Simulation summary

According to r²SCAN+rVV10, CuTe4TlY2 in No. 63 has a modulus of the copper nuclear quadrupole coupling e²Qq/h of 11.8 MHz and a highest nuclear quadrupole resonance frequency of copper of 6.56 MHz.